Simulation summary

crystal; case; theory; remark; maximum cross-section σ_max of the 1st of 2 O K-edge absorption peaks [Mb]; cross section at the 2nd of 2 maxima in the O K-edge NEXAFS [Mb]
low-density a-InGaZnO4 model with ρ = 5.24 g·cm⁻³; "O atom (neighbours Ga at 1.80 Å (which has 4 O), Zn at 1.92 Å (4 O), Zn at 1.94 Å (2 O); 2.68 Å from the defect) at an O vacancy (charge 0; the missing O was bonded to 1 Ga and 2 Zn; nearest metals Zn at 1.4 Å, Zn at 1.6 Å, Ga at 1.6 Å, Zn at 3.5 Å and Ga at 3.6 Å), 1 eV broadening, energy scale calibrated to ZnO's measured peak"; r2SCAN with half a core hole; "not checked against measurements; a learned potential made the glass"; 0.97; 1.13